DFT results

Q: What does r²SCAN molecular dynamics give for the recoil ejection of HCl from the surface of initially bare monoclinic HfO2(-111), then modified (added HCl: 10.7 per nm²) (kick along the outward normal to the group HCl as a whole, which has no covalent bonds to the surface and whose Cl lies 2.95 Å below the highest atom, 1.31 nm² cell at 0 K, one trajectory after a recoil of 0.4301 eV) (remark: may be off, as the trajectory didn't conserve energy well)?
A: The potential energy change at 34.3 fs is 0.03 eV, the potential energy change at 70.3 fs is 0.08 eV, the potential energy change at 107.8 fs is 0.12 eV, the potential energy change at 149.8 fs is 0.17 eV, the potential energy change at 194.8 fs is 0.20 eV and the potential energy change at 241.3 fs is 0.23 eV.